- bare amorphous InGaZnO$_{4}$ substrate, surface Ga atom (bonded to 4 O, and to O of the adsorbate; 2.2 Å below the adsorbate-free surface's top heavy atom) beside intact adsorbed MoO2Cl2, at a coverage of 0.86/nm²: r2SCAN ΔSCF on r2SCAN+rVV10 geometries (remark: its lab check passed, but had no case like this; one small patch, and a learned potential made the glass; partly dissociated, with a bond stretched by over 18%; at best metastable, as a reacted form is lower) binding energy offset of the gallium 2p3/2 photoemission peak from the substrate's own peak 0.60 eV, Ga 2p3/2 CLS in the initial-state approximation, relative to the substrate peak 0.36 eV, Ga 2p3/2 XPS shift due to final-state effects, measured from the substrate's own peak 0.24 eV